DFT results

Calculations on CaB2S4 (Cccm) with DFT-r2SCAN yield a band center of the strongest IR absorption of 608 1/cm, an intensity of the strongest IR band of 1828 km/mol, a total integrated IR intensity of 3400 km/mol and a highest longitudinal-optic (LO) polar mode frequency of 733 1/cm.
Calculations on CuLaOS (P4/nmm) with DFT-r2SCAN yield a band center of the strongest IR absorption of 314 1/cm, an intensity of the strongest IR band of 1271 km/mol, a total integrated IR intensity of 2772 km/mol and a highest longitudinal-optic (LO) polar mode frequency of 561 1/cm.
With r²SCAN+rVV10 and r²SCAN, we obtain for α-Cs3Sb2Cl9 (P-3m1) a band center of the strongest IR absorption of 167 1/cm, an intensity of the strongest IR band of 1761 km/mol, a total integrated IR intensity of 3534 km/mol and a highest longitudinal-optic (LO) polar mode frequency of 292 1/cm.
Calculations on MgB2F8 (C2/m) with r²SCAN+rVV10 and r²SCAN yield a band center of the strongest IR absorption of 953 1/cm, an intensity of the strongest IR band of 1323 km/mol, a total integrated IR intensity of 4848 km/mol and a highest longitudinal-optic (LO) polar mode frequency of 1320 1/cm.
With DFT-r2SCAN, we obtain for Ti2Er2O7 (Fd-3m) a band center of the strongest IR absorption of 372 1/cm, an intensity of the strongest IR band of 5160 km/mol, a total integrated IR intensity of 18803 km/mol and a highest longitudinal-optic (LO) polar mode frequency of 731 1/cm.
Calculations on PtFeSbO6 (P-31c) with r²SCAN+U and HSE06 yield a band center of the strongest IR absorption of 532 1/cm, an intensity of the strongest IR band of 3426 km/mol, a total integrated IR intensity of 7462 km/mol and a highest longitudinal-optic (LO) polar mode frequency of 699 1/cm.
With DFT-r2SCAN, we obtain for YCuS2 (Pnma) a band center of the strongest IR absorption of 203 1/cm, an intensity of the strongest IR band of 502 km/mol, a total integrated IR intensity of 1679 km/mol and a highest longitudinal-optic (LO) polar mode frequency of 374 1/cm.
With r²SCAN+U and HSE06, we obtain for CoMgGe2O6 (P-1) a band center of the strongest IR absorption of 741 1/cm, an intensity of the strongest IR band of 936 km/mol, a total integrated IR intensity of 5799 km/mol and a highest longitudinal-optic (LO) polar mode frequency of 890 1/cm.
With r²SCAN+rVV10 and r²SCAN, we obtain for YSbSe3 (P21/m) a band center of the strongest IR absorption of 163 1/cm, an intensity of the strongest IR band of 397 km/mol, a total integrated IR intensity of 1597 km/mol and a highest longitudinal-optic (LO) polar mode frequency of 230 1/cm.
Calculations on C4H6CuN8 (P2_1/c) with r²SCAN+rVV10 and HSE06 yield a band center of the strongest IR absorption of 2221 1/cm, an intensity of the strongest IR band of 5334 km/mol, a total integrated IR intensity of 11839 km/mol and a highest longitudinal-optic (LO) polar mode frequency of 3483 1/cm.
With r²SCAN and HSE06, we obtain for RuLaBa2O6 (R-3) a band center of the strongest IR absorption of 491 1/cm, an intensity of the strongest IR band of 5114 km/mol, a total integrated IR intensity of 13700 km/mol and a highest longitudinal-optic (LO) polar mode frequency of 694 1/cm.
With DFT-r2SCAN, we obtain for PdP2O6 (Pmna) a band center of the strongest IR absorption of 1020 1/cm, an intensity of the strongest IR band of 2631 km/mol, a total integrated IR intensity of 7475 km/mol and a highest longitudinal-optic (LO) polar mode frequency of 1293 1/cm.
With DFT-r2SCAN, we obtain for Sr2ScGaS5 (Cmc21) a band center of the strongest IR absorption of 233 1/cm, an intensity of the strongest IR band of 679 km/mol, a total integrated IR intensity of 3902 km/mol and a highest longitudinal-optic (LO) polar mode frequency of 408 1/cm.
Calculations on ReSm2O5 (P4/n) with DFT-r2SCAN yield a band center of the strongest IR absorption of 582 1/cm, an intensity of the strongest IR band of 1478 km/mol, a total integrated IR intensity of 7147 km/mol and a highest longitudinal-optic (LO) polar mode frequency of 776 1/cm.
With r²SCAN+U and HSE06, we obtain for ZnMnSe2O8 (I-4m2) a band center of the strongest IR absorption of 816 1/cm, an intensity of the strongest IR band of 2469 km/mol, a total integrated IR intensity of 5834 km/mol and a highest longitudinal-optic (LO) polar mode frequency of 942 1/cm.
Calculations on Na3P3O6N3H3·H2O (C2) with DFT-r2SCAN yield a band center of the strongest IR absorption of 3296 1/cm, an intensity of the strongest IR band of 1402 km/mol, a total integrated IR intensity of 13687 km/mol and a highest longitudinal-optic (LO) polar mode frequency of 3434 1/cm.